Calculated properties

crystal & space group & system & functional & remark & result \\
\hline
I1 Np1 O5 & Pna2_1 & - & r2SCAN meta-GGA & - & switching barrier upper bound 246 meV/atom; polar well depth upper bound 140 meV/atom; ideal switching field upper bound 207 MV/cm; non-polar reference's energy above the crystal 140 meV/atom \\
Ba1 H3 Na1 Pd1 & P6_3/mmc & - & r2SCAN+SOC & - & undoped Seebeck coefficient (900 K) -378 μV/K \\
perovskite SrIrO3 & Pnma & at 300 K & r2SCAN meta-GGA & - & lattice thermal conductivity (a) 3.6 W/(m K); lattice thermal conductivity (b) 4.0 W/(m K); lattice thermal conductivity (c) 3.8 W/(m K) \\
full-Heusler Co2FeAl & - & - & r2SCAN meta-GGA & - & mean on site force constant (Co) 194 N/m; mean on site force constant (Fe) 196 N/m; mean on site force constant (Al) 182 N/m \\
As1 Cd2 Ge2 P3 & C2 & - & r2SCAN meta-GGA & - & mean phonon frequency (Cd) 100 cm-1; mean phonon frequency (Ge) 190 cm-1; mean phonon frequency (As) 178 cm-1; mean phonon frequency (P) 293 cm-1 \\
Cu2HgSiTe2Se2 & Fmm2 & - & r2SCAN+rVV10 & - & mean on site force constant (Cu) 66 N/m; mean on site force constant (Hg) 63 N/m; mean on site force constant (Si) 193 N/m; mean on site force constant (Te) 142 N/m; mean on site force constant (Se) 126 N/m \\
Ca1 O4 Se1 & Cmce & - & r2SCAN meta-GGA & - & mean phonon frequency (Ca) 207 cm-1; mean phonon frequency (Se) 342 cm-1; mean phonon frequency (O) 446 cm-1 \\
Ag2 Cd1 S3 Se1 Si1 & Cm & - & r2SCAN+SOC & The undoped crystal's own electrons and holes change the coefficient by 10 μV/K or more up to 10¹⁸ per cm³ at 900 K, and the second set's often at heavier doping and lower temperature too. Those values hang on the gap, and on giving electrons and holes the same relaxation time. r2SCAN usually makes a gap too narrow. HSE06 gives these bands a gap of 1.85 eV & undoped conductivity over relaxation time (900 K) 0.0045 ×10¹⁸ per Ω m s \\
CHF2KO4S2 & P2_1/c & - & r2SCAN+rVV10 & without LO-TO splitting & top optical phonon 3184 cm-1 \\
Ag1 Ba1 Se3 Y1 & Cmcm & holes & HSE06+SOC & - & highest power factor over relaxation time (with a coefficient of at least 100 microvolt per K, 300 K) 4.3 ×10¹⁰ W/(m K² s) \\
Ca3Cr3N5 & P-1 & at 300 K & r2SCAN meta-GGA & - & lattice thermal conductivity (a) 3.3 W/(m K); lattice thermal conductivity (b) 2.9 W/(m K); lattice thermal conductivity (c) 3.2 W/(m K) \\
Cu2 In1 Lu2 & P4/mbm & - & r2SCAN meta-GGA & - & electron phonon coupling lambda 0.45; three lowest branches share of lambda 22 %; superconducting temperature 0.42 K; superconducting temperature anisotropic 0.49 K; superconducting temperature by McMillan's formula 0.49 K; superconducting temperature by Allen and Dynes formula 0.50 K \\